## Ga2SeS, sheet, +1% biaxial strain in its plane
DFT (PBEsol) results
remark: doubtful
EA: 4.11 eV

## zinc lead oxide (ZnPb2O3), ultrathin sheet
HSE06 hybrid DFT results
EA: 1.75 eV

## InSbSeTe2, ultrathin sheet, using the BiSbSeTe2 cell parameters
HSE06 hybrid DFT results
EA: 4.74 eV

## indium monosulfide (InS), ultrathin sheet
SCAN results
EA: 4.49 eV

## WMoS2Se2, sheet, +2.25% biaxial strain in its plane
DFT (PBEsol) results
EA: 4.20 eV

## BiSbGa2Te6, ultrathin sheet, strained +1.5% along both in-plane axes
WC results
remark: doubtful
EA: 4.69 eV

## molybdenum disulfide (MoS2), ultrathin sheet, strained -0.8% along both in-plane axes
DFT (PBEsol) results
EA: 3.99 eV

## GaS, sheet, +0.8% uniaxial strain in its plane, at right angles to a shortest lattice vector
revPBE+D3(BJ) results
EA: 3.67 eV

## lead(II) oxide (PbO), ultrathin sheet
LDA+U results
EA: 2.44 eV

## zirconium disulfide (ZrS2), ultrathin sheet
SCAN results
EA: 5.27 eV

## BiSbSe2Te, ultrathin sheet
HSE06@PBE results
EA: 4.44 eV

## Sn3Se5S, ultrathin sheet
DFT (PBE) results
remark: doubtful
EA: 5.28 eV

## InSe, sheet, -1.6% uniaxial strain in its plane, at right angles to a shortest lattice vector
r2SCAN meta-GGA results
EA: 4.40 eV

## BiSbS3, ultrathin sheet, strained +0.8% along both in-plane axes
HSE06@PBE results
remark: doubtful
EA: 5.27 eV

## BiSnSbTe4, ultrathin sheet
PW91 results
EA: 4.46 eV

## ScSbS3, ultrathin sheet
DFT (PBE) results
remark: doubtful
EA: 3.85 eV

## germanium carbide (GeC), ultrathin sheet, -0.8% uniaxial strain along the shortest lattice vector
revPBE+D3(BJ) results
EA: 2.53 eV

## platinum dioxide (PtO2), ultrathin sheet
DFT (PBE) results
EA: 5.34 eV

## GeSc2Se2Te2, ultrathin sheet
DFT (PBE) results
remark: doubtful
EA: 5.72 eV

## TiZrSeS3O2, ultrathin sheet, strained +4% along both in-plane axes
DFT (PBEsol) results
remark: doubtful
EA: 4.65 eV

## magnesium scandium selenide (MgSc2Se4), ultrathin sheet
r2SCAN meta-GGA results
EA: 4.11 eV

## GeSc2S4, ultrathin sheet
r2SCAN meta-GGA results
remark: doubtful
EA: 5.94 eV

## Mo3Se5S, ultrathin sheet, strained +1.5% along both in-plane axes
r²SCAN+rVV10 results
remark: doubtful
EA: 4.39 eV

## Bi3SbTe6, ultrathin sheet, strained +1% along both in-plane axes
DFT-LDA results
EA: 4.55 eV